Computed values

crystal, case, functional, remark, energy change on moving the solute from a substitutional site in bulk Mo to the most stable segregation site [eV]
Nb at the Σ11 (332)[1-10] STGB in bcc Mo, areal solute density 1/0.93 nm⁻², r²SCAN, this method missed its lab check, -0.22